Calculated properties

- interstitial H in amorphous InGaZnO4 (cooled at 270 K/ps), charge -1, as a hydroxyl whose O is bonded to In at 2.18 Å, In at 2.23 Å, with the next O 1.73 Å from H: r²SCAN (remark: a learned potential made the glass; this method's wavenumbers just missed their lab check) harmonic O–H bond-stretching wavenumber 3173 cm⁻¹, O-H bond length 0.992 Å, net charge on H by Bader partitioning 0.61 e